First-principles data

At the LDA level, Cr4AlB6 (Cmmm, no. 65) shows a density of states within about 0.4 eV of the Fermi energy of 0.546 states/eV per atom.
According to rVV10, a 2D form of ordered GaTe0.5S0.5 (C2/m, no. 12) (1 layer) has a VBM depth below vacuum of 5.67 eV.
At the HSE06 level, Y2Rh3Ge (R-3m, no. 166) shows a density of states within about 0.4 eV of the Fermi energy of 0.402 states/eV per atom.
At the mBEEF level, In substituting for Sb in Sc10Sn3Sb3 (P31m) (1 in 9) shows a density of states within about 0.4 eV of the Fermi energy of 0.753 states/eV per atom.
At the PBEsol level, Sc3PdAg2 (P4/mmm, no. 123) shows a volume per atom of 18.7 A^3/atom.
According to PBEsol, Sc5RuPd4 (P4/mmm, no. 123) has a density of states within about 0.2 eV of the Fermi energy of 0.521 states/eV per atom, a Hill-averaged shear modulus GH of 50.23 GPa, an E_VRH of 133.6 GPa, an elastic stiffness constant C11 of 200.6 GPa, an elastic stiffness constant C12 of 94.07 GPa and an elastic stiffness constant C13 of 99.56 GPa.
At the PBEsol level, the (100) surface of RuSn2 (I4/mcm) (15.9 Å film) shows a density of states within about 0.2 eV of the Fermi energy of 0.730 states/eV per atom.
At the r2SCAN level, ordered NbAs0.375P0.625 (Amm2, no. 38) shows a unit cell dimension a of 3.377 Å, a lattice parameter b of 6.774 Å and a unit-cell edge length c of 23.19 Å.
At the r²SCAN+D3(BJ) level, Cs2Ga2As2O (C2/m, no. 12) (remark: doubtful: it includes the strain energy of another functional's geometry) shows a ΔHf of -1.00 eV atom⁻¹.
At the TASK level, Tl2PbHfS4 (C2/c, no. 15) shows a calculated max. energy gap near EF of 1.953 eV and a calculated E_LUMO − E_HOMO of 1.953 eV.
According to PBEsol, a film, in (11-20) orientation, of SrSn2Ge2 (about 10 Å thick (on the ordered crystal's own axes), with In for the outermost Sn) has a mean nearest-neighbor separation of 2.811 Å, a distance between the outermost atomic planes of 7.338 Å and a substituent–host nearest-neighbor distance in the film of 2.714 Å.
When ZrS2 (phase not stated) is measured, the band gap is 1.68 eV (single crystal, 298 K, indirect, E perpendicular to c, optical transmission). At the DD-PBE0 level, ZrS2 (C2/m) shows a calculated max. energy gap near EF of 1.613 eV and a calculated E_LUMO − E_HOMO of 1.613 eV.
At the AM05 level, Ag9Ga2Sn16 (Cm) (far pair) (remark: doubtful: it includes the strain energy of another functional's geometry) shows an E(pair) − E(isolated defects) of -0.207 eV.
According to PBEsol+DMFT, NiBiTe (Pmn2_1, no. 31) has a calculated band-gap energy of 0.00 eV.
According to PBEsol, the Rb2MgClBr3 (100) surface (Immm, no. 71) (5.0 Å film) has an E_vac − E_CBM of 2.07 eV.
At the LDA level, the (100) surface of RbCuFCl2 (I4/mcm) (10.9 Å film) shows a WF of 6.48 eV.
According to r2SCAN, neutral nickel on the iron site (Ni(Fe)) in Fe2Ni7 (P-62m, no. 189) (27-atom cell, Ni-rich) has a formation energy E_f of 0.26 eV.
At the SCAN+rVV10 level, a substitutional bromine impurity at the sulfur site (Br(S)) (4-fold site) in V3S4 (P6_3/m, no. 176) (6.25% Br) shows a density of states within about 0.4 eV of the Fermi energy of 0.440 states/eV per atom.
According to MACE-MPA-0 (machine-learned potential), ScNbO4 (C2/m, no. 12) (remark: without LO-TO splitting) has a highest-frequency Γ mode without LO–TO splitting of 839 cm^-1.
At the optB88-vdW level, a substitutional lead impurity at the gallium site (Pb(Ga)) in LaYPd5Ga2 (P4/mmm, no. 123) (1 in 8) shows a density of states within about 0.4 eV of the Fermi energy of 0.494 states/eV per atom.
At the r2SCAN level, the β-PbO2 (110) surface (14.1 Å film) shows a VBM depth below vacuum of 7.78 eV.
At the HSE06 level, FeRuAg2O8 (I-4, no. 82) (remark: doubtful) shows a calculated band-gap energy of 0.41 eV.
According to r2SCAN, ZrRuCoAl (Imm2, no. 44) has a unit cell dimension a of 4.347 Å, a lattice parameter b of 4.349 Å, a unit-cell edge length c of 6.148 Å, a crystal density of 7.950 g/cm3, a mean nearest-neighbor separation of 2.662 Å and a mean bond length at the Zr site for 8-fold coordination of 2.662 Å.
At the PBEsol level, the Ru2CoCuAl4 (110) surface (P4mm, no. 99) (6.3 Å film) shows a mean nearest-neighbor separation of 2.488 Å, a slab thickness d between the centres of the outermost atoms of 4.377 Å and a minimum interatomic distance of 2.342 Å.
At the LDA level, the CaPtAs (11-20) surface (P-6m2, no. 187) (4.2 Å film) (remark: doubtful: it includes the strain energy of another functional's geometry) shows a specific surface energy of 1.07 J/m².
Experiment gives CdSe (P63mc) a density of 5.66 g/cm³. According to PBEsol, CdSe (C2, no. 5) has a unit cell dimension a of 7.286 Å, a lattice parameter b of 4.208 Å, a unit-cell edge length c of 9.748 Å, a crystal density of 6.381 g/cm3, a mean nearest-neighbor separation of 2.652 Å and a mean bond length at the Se site for 4-fold coordination of 2.658 Å.
At the WC level, SrMg4Ge3 (P4/mmm, no. 123) shows a volume per atom of 22.7 A^3/atom.
At the r²SCAN+rVV10 level, a substitutional lithium impurity at the magnesium site (Li(Mg)) (4-fold site) in Mg2Ge (P31m, no. 157) (1 in 18) (remark: doubtful: it includes the strain energy of another functional's geometry) shows an energy of substitution of -0.24 eV.
At the r2SCAN level, Rb6Tl3As2P (C2) shows a crystal density of 4.590 g/cm3, a mean nearest-neighbor separation of 3.177 Å, a unit cell dimension a of 10.30 Å, a lattice parameter b of 13.26 Å, a unit-cell edge length c of 6.975 Å and a conventional-cell β of 96.94 °.
According to TM, a neutral gallium-site vacancy (V(Ga)) in GaAl5 (P-3m1, no. 164) (24-atom cell, Ga-rich) (remark: doubtful: it includes the strain energy of another functional's geometry) has a formation energy E_f of 0.63 eV.
According to PBEsol, a substitutional tungsten impurity at the vanadium site (W(V)) in NbVFe2 (P4/mmm, no. 123) (1 in 8) (remark: doubtful: it relaxed to a cell whose proportions differ from the given one's by over 8%) has an energy of substitution of 0.72 eV.
At the r²SCAN+D3(BJ) level, In5Ga3Te4Se4 (Cm, no. 8) shows a volume per atom of 29.4 A^3/atom.